| crystal | symmetry | system | theory | remark | result |
|---|---|---|---|---|---|
| Ir (iridium) | #225 | H-O pair (interstitial H and O off-centre on a vacant Ir site), 108-site supercell | r2SCAN | not checked against measurements; may include binding to the vacancy beside O; only an order of magnitude, with no vibrational entropy | equilibrium log₁₀[c_pair/(c1 c2)] in dilute solution at 100 °C (c1 and c2 for unpaired atoms, all concentrations per host atom) 13.8; equilibrium log₁₀[c_pair/(c1 c2)] in dilute solution at 400 °C (c1 and c2 for unpaired atoms, all concentrations per host atom) 7.9 |
| a free-standing (001) film of 10 cation layers cut from rutile (P42/mnm) TiO2 | - | 2×2 cell, with 12 H2O taken up on each face per 84 Å² cell | r²SCAN+rVV10 | not checked against measurements; some molecules are loosely bound and turn easily; sensitive to the arrangement of H | cation layer 7 effective coordination number (layers numbered from the higher-vacuum-level side) 6.0; cation layer 8 effective coordination number (layers numbered from the higher-vacuum-level side) 5.9; cation layer 9 effective coordination number (layers numbered from the higher-vacuum-level side) 5.8; cation layer 10 effective coordination number (layers numbered from the higher-vacuum-level side) 5.5 |
| low-density non-crystalline InGaZnO4 (mass density 5.24 g/cm³) | - | O atom (neighbours Ga at 1.91 Å (which has 3 O), Zn at 1.92 Å (4 O), Zn at 1.94 Å (3 O), Zn at 2.09 Å (4 O); 2.81 Å from the defect) at an O vacancy (charge +1; the missing O was bonded to 1 In, 1 Ga and 1 Zn; nearest metals Ga at 1.6 Å, Zn at 2.4 Å, In at 3.3 Å, Zn at 3.3 Å and Zn at 3.4 Å) | HSE06 on r²SCAN geometries | not checked against measurements; a learned potential made the glass; this form is never the stable one in HSE06 | ¹⁷O isotropic hyperfine coupling constant -71.3 MHz; principal ¹⁷O hyperfine coupling constant of smallest magnitude -58.1 MHz; intermediate-magnitude ¹⁷O A-tensor principal component -58.6 MHz; principal ¹⁷O hyperfine coupling constant of largest magnitude -97.3 MHz |
| hydroxylated m-HfO2(001) (7.6 bridging OH nm⁻²) | - | reaction O-H* + Ti(OiPr)4 → O-Ti(OiPr)3* + iPrOH (first ligand exchange), 1.06 nm² cell | ωB97M-V//r²SCAN+rVV10 | r2SCAN+rVV10 missed its lab check on barriers; a lower path may exist | energetic span of the reaction path, desorption included (largest rise from any state to a later one) 0.71 eV |